First-principles data

Task: estimate the r2SCAN+D3(BJ) result for C22H12S4 (P-1, #2) (at a pressure of 1 GPa) (remark: doubtful: two programs disagree under rVV10).
Answer: hole mass (harmonic mean over directions) 3.513 m_e

Q: What does r²SCAN give for the magnesium tin oxide MgSn5O6 (P4mm, #99) ((001) in-plane biaxial strain of -1%)?
A: The hole mass (harmonic mean over directions) is 1.210 m_e.

Q: What does r²SCAN give for vacancy-ordered double perovskite cesium hexabromotellurate(IV) (+1.5% [001] uniaxial strain, lateral dimensions fixed) (remark: doubtful)?
A: The hole mass (harmonic mean over directions) is 1.699 m_e.

Q: What does r²SCAN give for Sc5Ga3N8 (Cmmm)?
A: The hole mass (harmonic mean over directions) is 0.347 m_e and the energy relative to the P2/m order is 13.89 meV/atom.